crystal & space group & system & theory & calculated energy gap between occupied and unoccupied states [eV] \\
\hline
rhombohedral graphite (carbon) & R$\bar{3}$m, No. 166 & - & DFT-r2SCAN & 0.046 \\
trigonal Cd$_{4}$Hg$_{2}$SSe$_{5}$ & P3m1, No. 156 & selenium-site iodine (I$_{Se}$) (site 2 of 5), sublattice concentration 1/15 & DFT-PBE & 0.000 \\